First-principles data

Q: What does r²SCAN+rVV10 give for GeBi (P3̄m1, #164)?
A: The formation energy is 0.16 eV per atom.

Q: What does DFT (r2SCAN) give for Sn₆IrRu (P4/n, #85)?
A: The formation energy is -0.14 eV per atom.

Task: estimate the DFT (r2SCAN) result for Ru₄Ti₃Sr₂K₆TeO₂₄ (R3̄m, #166).
Answer: formation energy -2.06 eV per atom

Q: What does DFT (r2SCAN) give for GaMoLa (Pmma, #51)?
A: The formation energy is -0.42 eV per atom.

Task: estimate the DFT (r2SCAN) result for Nb₈Si (P6̄2m, #189).
Answer: formation energy 0.08 eV per atom

Task: estimate the r²SCAN+rVV10 result for InCu₅Te₄ (P1, #1).
Answer: formation energy -0.14 eV per atom

Q: What does DFT (r2SCAN) give for Ga₂ZnCo₅MoHf (C2/m, #12)?
A: The formation energy is -0.19 eV per atom.

Task: estimate the DFT (r2SCAN) result for Co₉MnZrTm₅Si₂ (P3m1, #156).
Answer: formation energy -0.34 eV per atom

Task: estimate the r²SCAN+rVV10 result for Sn₃₆InSi₃₈Sb (P3, #143) (no spin).
Answer: formation energy 0.07 eV per atom

Task: estimate the r²SCAN+U result for Nb₃OsCu₄O₁₂ (R3̄, #148).
Answer: formation energy -1.90 eV per atom

Q: What does r²SCAN+rVV10 give for Bi₇Nd₁₂Na₁₅O₃₆ (P1, #1)?
A: The formation energy is -2.43 eV per atom.

Task: estimate the r²SCAN+U result for PtNiCuO₄ (Imma, #74).
Answer: formation energy -0.88 eV per atom